Sr2NiTeO6 in I4/m by DFT-HSE06 (remark: not the ground state) => largest spin moment on one atom 1.716 μB